{"compound": "Mo₆TaTi₂", "space_group": "C2/m, monoclinic", "method": "PET-MAD-S 1.6 (machine-learned potential)", "E_form [eV per atom]": -0.1}
{"compound": "AuNi₂Zr₂", "space_group": "P4/mbm, tetragonal", "method": "r2SCAN", "E_form [eV per atom]": -0.6}